First-principles data

ωB97M-V//r2SCAN+rVV10 run on MnCl2 (10-14), reaction Mn* + 2 Cl* + 2 Hacac(g) → Mn vacancy + Mn(acac)2(g) + 2 HCl(g) at a top Mn atom (originally bonded to 5 Cl), cell area 1.58 nm² (remark: r2SCAN+rVV10 missed its lab check on which materials etch) finished: overall reaction energy per removed atom = 2.79 eV
DFT-PBEsol run on Sc- and F-doped o-ZrO2 (Pca2₁), Sc on 6.25% of cation sites and F on 3.12% of anion sites, zero stress, single Zr30Sc2O62F2 SQS cell, homogeneous polarization switching with polar and spacer layers interchanged (remark: not checked against measurements) finished: total energy change on polarization reversal with the dopant configuration frozen = 34.3 meV per formula unit, ferroelectric polarization Ps along c, half of the total reversal 2P_s = 52.1 μC cm⁻²